DFT results

r2SCAN meta-GGA run on ZrTi3CrC5 (space group R3m, No. 160), neutral zirconium antisite on the chromium site (ZrCr), 40 atoms per supercell finished: electronic density of states near the Fermi level (within about 0.4 eV) = 0.228 states/eV per atom, spin polarization near the Fermi level = 35.24 %, total spin magnetic moment of the cell = 4.672 μ_B, maximum local spin moment = 1.827 μ_B